With r²SCAN on r²SCAN+rVV10 geometries, we obtain for one He atom in regular-density glassy SiO2 (structure created by bond switching) (remark: not checked against measurements; the glass is a bond-switching model) a solution energy at the lowest site (from the free gas, negative if bound, median over 5 cells) of -0.01 eV.
Calculations on an isolated pair of neutral Lu and Au atoms (lowest electronic state found, classical scattering by the repulsive part of the potential, by centre-of-mass energy) with scalar-relativistic Hartree-Fock (remark: not checked against measurements) yield a momentum-transfer cross section (at 100 eV) of 5.41 Å², a momentum-transfer cross section (at 300 eV) of 3.58 Å², a momentum-transfer cross section (at 1000 eV) of 2.16 Å² and a momentum-transfer cross section (at 3000 eV) of 1.28 Å².
With ωB97M-V/SMD//B3LYP-D4, we obtain for the third transition state in the aqueous cleavage of the Ta-O bond of TaO(OH)2-OTaO(OH)2 (a cluster model of Ta2O5) by HF2⁻ with NH4⁺ (3 further explicit waters, etchant at 1 mol/L, its parts already together, a path on which the metal first binds the new group; at this point: 3 H transfers) a Ta-O Wiberg bond order (bond to the leaving group) of 0.69, an intrinsic atomic orbital charge on the central Ta of 2.04 e and an intrinsic atomic orbital charge on the leaving O of -0.85 e.
Calculations on the reaction Ge-H* + GeH4 → Ge-GeH3* + H2 on Ge(100)-(2×1) with two H per dimer, one on each dimer atom (10 Pa gas pressure, 1.28 nm² cell) with transition-state theory on r²SCAN+rVV10 (remark: this method missed its lab check on sticking probabilities; other bonds change too) yield a Arrhenius activation energy of the reaction from the adsorbed state (250 °C) of 1.81 eV, a log10 of the prefactor of the reaction from the adsorbed state in s⁻¹ (250 °C) of 12.1, a log10 of the rate constant of the reaction from the adsorbed state in s⁻¹ (250 °C) of -5.3, a log10 of the reverse rate constant in s⁻¹ (250 °C) of -10.7 and a log10 of the reaction probability per collision (250 °C) of -18.4.
With transition-state theory on optB88-vdW//r²SCAN+rVV10, we obtain for MoCl5 adsorbed on a full inhibitor layer of HCOOH (bound by HCOOH → CHO2* + ½ H2; 5.6 per nm²) on clean (100) surface of TiN (10 Pa gas pressure, 1.78 nm² cell) (remark: not checked against measurements; each molecule is taken to wait as the bound ion; the adsorbed precursor is ionized, so this holds only at about one per cell; with estimated vibrations) a log10 of the equilibrium fractional coverage by the intact molecule, ignoring reactions (400 °C) of -3.8.
Calculations on the isomerization of adsorbed cyclo[SiSiSi] to adsorbed open-chain SiSiSi on the (321) surface of molybdenum with RPBE//rev-vdW-DF2 (remark: not checked against measurements; an adsorbate's atoms are at most weakly bonded to each other) yield a reaction energy (each species adsorbed separately) of -1.45 eV.
With DFT (r2SCAN), we obtain for V_Ta in a-Ta4N (site average) (remark: not checked against measurements; a learned potential made the glass; sites were chosen for an easy hop of the host's atom) a formation energy (against bulk Ta) of 3.10 eV.
Calculations on a C atom (in C11H24HfN3; bonded to 3 H and N; one of 6 alike) of reacted HfCp(NMe2)3 (turned into C11H24HfN3 (with H from the slab, on O)) on hydroxylated (-111) face of monoclinic-phase ZrO2 bearing 4.5 bridging OH groups per square nanometer (θ = 0.75 nm⁻²) with r²SCAN ΔSCF on r²SCAN+rVV10 geometries (remark: not checked against measurements; other products may be lower) yield a core-level C 1s binding-energy shift (relative to C bonded to 3 H and N in gaseous HfCp(NMe2)3) of -0.56 eV, an initial-state part of the C 1s shift (relative to C bonded to 3 H and N in gaseous HfCp(NMe2)3) of 0.63 eV and a final-state (screening) part of the C 1s shift (relative to C bonded to 3 H and N in gaseous HfCp(NMe2)3) of -1.19 eV.
With RPBE//rev-vdW-DF2, we obtain for the elementary step cyclo[CH2CH2CH2CH2CH]* → cyclo[CH2CH2CH2CHCH]* + H* over Si-terminated PtSi(011) (lattice parameters b < a < c) an activation barrier from the adsorbed reactant of 1.19 eV.
With DFT (r2SCAN), we obtain for C on O's site next to C on O's site in HfO2 (Pca21) (in its lowest form at each charge) (remark: not checked against measurements) a lowest principal value of the elastic dipole (positive if it expands the crystal) (charge 0) of -5.4 eV, a middle principal value of the elastic dipole (positive if it expands the crystal) (charge 0) of 10.4 eV and a highest principal value of the elastic dipole (positive if it expands the crystal) (charge 0) of 23.5 eV.
Calculations on the gas-phase bond fission of ReO2Br yielding ReOBr + O with r²SCAN-D4//ωB97X-D3(BJ) (remark: not checked against measurements) yield a bond dissociation energy at 0 K of 7.03 eV.
Calculations on a Ga atom (neighbours O at 1.85, 1.89 and 1.94 Å; H at 1.54 Å; nearest metal Ga at 2.99 Å; 1.54 Å from the defect) at an O vacancy holding one H (charge +1; as H on metal; the missing O was bonded to 1 In and 2 Ga; nearest metals Ga at 2.1 Å, Ga at 2.4 Å, In at 2.7 Å, Zn at 3.2 Å and Zn at 3.2 Å) in amorphous In-Ga-Zn-O (In:Ga:Zn = 2:1:2) with DFT (r2SCAN) (remark: such values missed their lab check; a learned potential made the glass; the sign means little, as η is near 1) yield a quadrupole coupling C_Q of ⁷¹Ga of -26.0 MHz and a field-gradient asymmetry η of 0.94.
With hybrid DFT (HSE06), we obtain for Pb on Al's site in zinc-blende AlAs (F-43m) (remark: a lower state may be missing; a further charge may be stable; this method missed its lab check) a highest stable charge of 1 e and a lowest stable charge of -1 e.
Calculations on the reaction Ir(acac)(CO)* → Ir(acac)* + CO* on Al/Ir-terminated IrAl(110) (acac: acetylacetonate) with harmonic transition-state theory on rev-vdW-DF2 (remark: this method missed its lab check on barriers; the barrier may be far too high, as the path may not begin at the reactant's lowest pose) yield a log10 of the forward rate constant in s⁻¹ (200 °C) of 6.0, a log10 of the forward rate constant in s⁻¹ (300 °C) of 7.5, a log10 of the forward rate constant in s⁻¹ (400 °C) of 8.6 and a log10 of the backward rate constant in s⁻¹ (300 °C, per site at unit coverages) of 8.2.
With transition-state theory on rev-vdW-DF2//r²SCAN+rVV10, we obtain for the reaction [C4H10O3Si]H* + MoO2Cl2 → [C4H10O3Si]MoO2Cl* + HCl at a full inhibitor layer of butyltrihydroxysilane (bound by Si(nBu)(OH)3 + NH2* → SiC4H11O3* + NH3; 3.4 per nm²), less one molecule per cell, on a-Si3N4 with 4.3 NH2/nm² and 4.3 NH/nm² (10 Pa gas pressure, 1.16 nm² cell) (remark: not checked against measurements; its edge-sharing tetrahedra may be unusually reactive; one patch of a glass that a learned potential made; the reference layer relaxed to a lower form; the slab has a lower form; with estimated vibrations) a log10 of the rate constant of the reaction from the adsorbed state in s⁻¹ (400 °C) of 5.6.
With r²SCAN on HSE06 geometries, we obtain for interstitial titanium in wurtzite GaN (P63mc) (charge +2, spin 1, about C3v symmetry, nucleus: Ga with 4 N at 1.94 to 1.97 Å, 4.08 Å from the atom with the most spin, mean of 3 alike) a quadrupole coupling eQVzz/h of ⁶⁹Ga of 13.0 MHz and a net spin on the atom (in its Voronoi cell) of 0.003 electrons.